DFT results

Compound & Case & Method & Result \\
\hline
gaseous Hf(OMe)4(OH2) & name: aquatetramethoxohafnium & ωB97X-D3(BJ) & shortest centre–ligand Hf–O bond distance 1.931 Å; max. central atom-ligand distance d(Hf-O) 2.406 Å; minimum O-Hf-O angle 73 degrees; maximum O-Hf-O angle 169 degrees \\
gaseous Hf(OMe)4(OMe2) & - & PBE0-D3(BJ) & smallest Hf-O interatomic distance, central atom to ligand 1.914 Å; r_max(Hf–O), central atom to ligand 2.390 Å; IAO partial charge of the central Hf atom 1.58 e; Bader charge of the central Hf atom 2.71 e \\
gaseous Hf(OMe)4(thf) & thf: tetrahydrofuran & PBE0-D3(BJ) & smallest Hf-O interatomic distance, central atom to ligand 1.918 Å; r_max(Hf–O), central atom to ligand 2.396 Å; IAO partial charge of the central Hf atom 1.57 e; Bader charge of the central Hf atom 2.70 e \\